With RPBE//r²SCAN+rVV10, we obtain for the etch step (*O)2SiF2 + HF(g) + H2O(g) → (*O)SiF3 + *OH + H2O(g) (HF breaking the Si-O back bond, with H2O as the proton's relay) on amorphous SiO2 slab with an areal density of 4.1 OH per nm² (site with one Si atom initially bonded to two F (1.58, 1.58 Å) and two O (1.59, 1.61 Å), 1.45 nm² surface cell) (remark: r2SCAN+rVV10 missed its lab check on barriers; one patch of a glass that a learned potential made; one site of one small amorphous model; the reference surface relaxed to a lower form; the surface is metastable, as it has a lower form) an activation energy from the adsorbed state of 1.04 eV, a ΔETS (relative to the separated reactants) of 0.39 eV and a reverse barrier from an intermediate of 0.63 eV.
Calculations on the ligand transfer F* + SiCl4 → Cl* + SiFCl3, which hands Cl to a top Al atom (originally bonded to 5 F) on five-coordinate site of α-AlF3(01-12) (1.92 nm^2 surface supercell) with r²SCAN+rVV10 (remark: this method missed its lab check on barriers) yield an activation energy from the adsorbed state of 0.27 eV, a ΔETS (relative to the separated reactants) of -0.42 eV and a transition-state energy relative to the adsorbed products of 0.20 eV.
Calculations on the reaction O-H* + HfCpCl3 → O-Hf(C5H5)Cl2* + HCl (HfCpCl3 = trichloro(cyclopentadienyl)hafnium) on hydroxylated monoclinic ZrO2(-111), with 4.5 bridging OH per nm² (1.33 nm² cell) with rev-vdW-DF2//r²SCAN+rVV10 (remark: r2SCAN+rVV10 missed its lab check on barriers; a higher saddle may lie on the way; an unconfirmed saddle; includes a rearrangement of the surface) yield an activation barrier from the adsorbed state of 1.38 eV.
With r²SCAN+rVV10, we obtain for the reaction Cl* + H* → HCl(g) (recombinative desorption) at neighbouring atoms of two dimers in one row (Ge-Cl and Ge-H) on otherwise clean Ge(001)-2x1 strained in plane by −3.0% (periodic surface cell, 2.41 nm²) (remark: this method missed its lab check on barriers; a state with two lone dangling bonds may have a lower, spin-polarized form) a ΔE‡ of 1.29 eV, an energy barrier of the reverse surface reaction, from adsorbed products of 0.00 eV and a max(Ej − Ei) over all states i and later states j of the reaction path, including the desorbed state of 1.72 eV.
Calculations on the reaction Hf(NEtMe)4 → Hf(NEtMe)3* + NEtMe* (Hf(NEtMe)4 = tetrakis(ethylmethylamido)hafnium) on amorphous Ta2O5 with 4.7 OH per 100 Å² of surface (simulation cell cross-section 1.27 nm²) with optB88-vdW//r²SCAN+rVV10 (remark: r2SCAN+rVV10 missed its lab check on barriers; crowded by its periodic images; one patch of a glass that a learned potential made; other bonds change too; the slab has a lower form) yield an activation barrier from the adsorbed state of 0.66 eV.
With HSE06-D3(BJ)//r²SCAN+rVV10, we obtain for the reaction NH3(g) + H* → NH2* + H2(g) (exchange with a surface group; the molecule's H atom bonds to the surface group's H atom, and the rest of the molecule stays on the surface) at a surface Ga atom on H-terminated GaN(0001) (H-covered to 0.75 monolayer, 1.05 nm² periodic surface cell) (remark: not checked against measurements) an activation energy from the adsorbed state of 1.80 eV, an energy of the transition state above the separated reactants of -0.20 eV and an energy barrier of the reverse surface reaction, from adsorbed products of 0.42 eV.
With HSE06-D3(BJ)//r²SCAN+rVV10, we obtain for the reaction SiH2Cl2(g) → SiHCl2* + H* (dissociative adsorption; SiHCl2 goes to the C atom and H to the Si atom) at the two atoms of one dimer (bare Si and bare C) on 2×1-reconstructed clean Si(001) (periodic surface cell, 2.36 nm²) (remark: r2SCAN+rVV10 missed its lab check on barriers) an activation energy from the adsorbed state of 0.20 eV, an energy of the transition state above the separated reactants of -0.50 eV, an activation energy of the reverse reaction of 2.35 eV and an overall barrier height, largest energy difference between any state and a later, higher one of 0.20 eV.
Calculations on the reaction HfCl4 → HfCl3* + Cl* at a full inhibitor layer of acetylacetone (enol) (bound by Hacac → C5H7O2* + ½ H2; 2.7 per nm²), less one molecule per cell, on Cu(111) (clean surface) (simulation cell cross-section 1.48 nm²) with rev-vdW-DF2//r²SCAN+rVV10 (remark: not checked against measurements; its electronic state is in doubt) yield an activation barrier from the adsorbed state of 1.06 eV.